{"formula": "ZrSe₂", "sg": "No. 166", "case": "at 600 K", "xc": "r2SCAN+rVV10", "lattice thermal conductivity within one 100 nm grain (a) [W/(m K)]": 3.5, "lattice thermal conductivity within one 100 nm grain (b) [W/(m K)]": 3.5, "lattice thermal conductivity within one 100 nm grain (c) [W/(m K)]": 0.66}
{"formula": "Gd₂GeO₅", "sg": "No. 15", "case": "at 300 K", "xc": "DFT (r2SCAN)", "lattice thermal conductivity within one 100 nm grain (a) [W/(m K)]": 1.9, "lattice thermal conductivity within one 100 nm grain (b) [W/(m K)]": 2.0, "lattice thermal conductivity within one 100 nm grain (c) [W/(m K)]": 2.0}
{"formula": "SrCaMgSbP", "sg": "Cmc21", "case": "at 600 K", "xc": "r2SCAN+rVV10", "lattice thermal conductivity within one 100 nm grain (a) [W/(m K)]": 1.8, "lattice thermal conductivity within one 100 nm grain (b) [W/(m K)]": 0.88, "lattice thermal conductivity within one 100 nm grain (c) [W/(m K)]": 1.0}
{"formula": "CaAl₂SiN₄", "sg": "No. 31", "case": "at 300 K", "xc": "DFT (r2SCAN)", "lattice thermal conductivity within one 100 nm grain (a) [W/(m K)]": 15, "lattice thermal conductivity within one 100 nm grain (b) [W/(m K)]": 10, "lattice thermal conductivity within one 100 nm grain (c) [W/(m K)]": 16}
{"formula": "Na₄CoTeO₆", "sg": "No. 13", "case": "at 600 K", "xc": "r2SCAN+U", "lattice thermal conductivity within one 100 nm grain (a) [W/(m K)]": 1.6, "lattice thermal conductivity within one 100 nm grain (b) [W/(m K)]": 1.3, "lattice thermal conductivity within one 100 nm grain (c) [W/(m K)]": 1.9}
{"formula": "CaY₂S₄", "sg": "No. 62", "case": "at 600 K", "xc": "DFT (r2SCAN)", "lattice thermal conductivity within one 100 nm grain (a) [W/(m K)]": 1.2, "lattice thermal conductivity within one 100 nm grain (b) [W/(m K)]": 2.3, "lattice thermal conductivity within one 100 nm grain (c) [W/(m K)]": 1.1}
{"formula": "Ba3FeRu2O9", "sg": "P63/mmc", "case": "at 600 K", "xc": "r2SCAN+U", "remark": "metallic, and in good metals electrons carry most of the heat; the lattice part leaves out scattering by electrons, so may be too high", "lattice thermal conductivity within one 100 nm grain (a) [W/(m K)]": 1.7, "lattice thermal conductivity within one 100 nm grain (b) [W/(m K)]": 1.7, "lattice thermal conductivity within one 100 nm grain (c) [W/(m K)]": 1.8}
{"formula": "cristobalite-type BAsO4", "sg": "I-4", "case": "at 600 K", "xc": "DFT (r2SCAN)", "lattice thermal conductivity within one 100 nm grain (a) [W/(m K)]": 12, "lattice thermal conductivity within one 100 nm grain (b) [W/(m K)]": 12, "lattice thermal conductivity within one 100 nm grain (c) [W/(m K)]": 9.0}
{"formula": "AgSiF6", "sg": "P-1", "case": "at 300 K", "xc": "DFT (r2SCAN)", "lattice thermal conductivity within one 100 nm grain (a) [W/(m K)]": 3.1, "lattice thermal conductivity within one 100 nm grain (b) [W/(m K)]": 2.2, "lattice thermal conductivity within one 100 nm grain (c) [W/(m K)]": 3.5}
{"formula": "Ca₂PtAlO₆", "sg": "No. 14", "case": "at 600 K", "xc": "DFT (r2SCAN)", "remark": "metallic, and in good metals electrons carry most of the heat; the lattice part leaves out scattering by electrons, so may be too high", "lattice thermal conductivity within one 100 nm grain (a) [W/(m K)]": 3.0, "lattice thermal conductivity within one 100 nm grain (b) [W/(m K)]": 3.1, "lattice thermal conductivity within one 100 nm grain (c) [W/(m K)]": 3.3}
{"formula": "BaCu₄TiO(PO₄)₄", "sg": "No. 90", "case": "at 600 K", "xc": "DFT (r2SCAN)", "lattice thermal conductivity within one 100 nm grain (a) [W/(m K)]": 1.9, "lattice thermal conductivity within one 100 nm grain (b) [W/(m K)]": 1.9, "lattice thermal conductivity within one 100 nm grain (c) [W/(m K)]": 1.1}
{"formula": "In₃AsS₃", "sg": "No. 8", "case": "at 600 K", "xc": "r2SCAN+rVV10", "lattice thermal conductivity within one 100 nm grain (a) [W/(m K)]": 0.77, "lattice thermal conductivity within one 100 nm grain (b) [W/(m K)]": 1.2, "lattice thermal conductivity within one 100 nm grain (c) [W/(m K)]": 0.58}
{"formula": "InGeF₇", "sg": "No. 4", "case": "at 600 K", "xc": "DFT (r2SCAN)", "lattice thermal conductivity within one 100 nm grain (a) [W/(m K)]": 1.3, "lattice thermal conductivity within one 100 nm grain (b) [W/(m K)]": 1.7, "lattice thermal conductivity within one 100 nm grain (c) [W/(m K)]": 1.1}
{"formula": "YNi₂SbO₆", "sg": "No. 146", "case": "at 300 K", "xc": "r2SCAN+U", "lattice thermal conductivity within one 100 nm grain (a) [W/(m K)]": 5.0, "lattice thermal conductivity within one 100 nm grain (b) [W/(m K)]": 5.0, "lattice thermal conductivity within one 100 nm grain (c) [W/(m K)]": 4.9}
{"formula": "KGd₂CuS₄", "sg": "No. 63", "case": "at 300 K", "xc": "DFT (r2SCAN)", "lattice thermal conductivity within one 100 nm grain (a) [W/(m K)]": 3.3, "lattice thermal conductivity within one 100 nm grain (b) [W/(m K)]": 1.2, "lattice thermal conductivity within one 100 nm grain (c) [W/(m K)]": 1.5}
{"formula": "ordered Ba₀.₅Sr₀.₅As", "sg": "No. 189", "case": "at 300 K", "xc": "r2SCAN+rVV10", "lattice thermal conductivity within one 100 nm grain (a) [W/(m K)]": 1.4, "lattice thermal conductivity within one 100 nm grain (b) [W/(m K)]": 1.4, "lattice thermal conductivity within one 100 nm grain (c) [W/(m K)]": 1.2}
{"formula": "Ba3ZnNb2O9", "sg": "P-3m1", "case": "at 600 K", "xc": "DFT (r2SCAN)", "lattice thermal conductivity within one 100 nm grain (a) [W/(m K)]": 2.1, "lattice thermal conductivity within one 100 nm grain (b) [W/(m K)]": 2.1, "lattice thermal conductivity within one 100 nm grain (c) [W/(m K)]": 1.8}
{"formula": "CoTa₂O₆", "sg": "No. 136", "case": "at 300 K", "xc": "r2SCAN+U", "lattice thermal conductivity within one 100 nm grain (a) [W/(m K)]": 4.9, "lattice thermal conductivity within one 100 nm grain (b) [W/(m K)]": 4.9, "lattice thermal conductivity within one 100 nm grain (c) [W/(m K)]": 3.9}
{"formula": "CsTmS₂", "sg": "No. 166", "case": "at 300 K", "xc": "r2SCAN+rVV10", "lattice thermal conductivity within one 100 nm grain (a) [W/(m K)]": 3.5, "lattice thermal conductivity within one 100 nm grain (b) [W/(m K)]": 3.5, "lattice thermal conductivity within one 100 nm grain (c) [W/(m K)]": 1.9}
{"formula": "SrSc₂O₄", "sg": "No. 63", "case": "at 600 K", "xc": "DFT (r2SCAN)", "lattice thermal conductivity within one 100 nm grain (a) [W/(m K)]": 4.9, "lattice thermal conductivity within one 100 nm grain (b) [W/(m K)]": 2.7, "lattice thermal conductivity within one 100 nm grain (c) [W/(m K)]": 3.0}
{"formula": "Lu₂GeO₅", "sg": "No. 14", "case": "at 300 K", "xc": "DFT (r2SCAN)", "lattice thermal conductivity within one 100 nm grain (a) [W/(m K)]": 1.8, "lattice thermal conductivity within one 100 nm grain (b) [W/(m K)]": 2.5, "lattice thermal conductivity within one 100 nm grain (c) [W/(m K)]": 2.2}
{"formula": "γ-CuMoO₄", "case": "at 300 K", "xc": "DFT (r2SCAN)", "lattice thermal conductivity within one 100 nm grain (a) [W/(m K)]": 2.8, "lattice thermal conductivity within one 100 nm grain (b) [W/(m K)]": 1.5, "lattice thermal conductivity within one 100 nm grain (c) [W/(m K)]": 1.8}
{"formula": "SrFe₂(P₂O₇)₂", "sg": "No. 2", "case": "at 600 K", "xc": "r2SCAN+U", "lattice thermal conductivity within one 100 nm grain (a) [W/(m K)]": 1.6, "lattice thermal conductivity within one 100 nm grain (b) [W/(m K)]": 1.7, "lattice thermal conductivity within one 100 nm grain (c) [W/(m K)]": 1.3}
{"formula": "Ba₂CuF₆", "sg": "No. 64", "case": "at 300 K", "xc": "DFT (r2SCAN)", "lattice thermal conductivity within one 100 nm grain (a) [W/(m K)]": 0.68, "lattice thermal conductivity within one 100 nm grain (b) [W/(m K)]": 1.0, "lattice thermal conductivity within one 100 nm grain (c) [W/(m K)]": 0.94}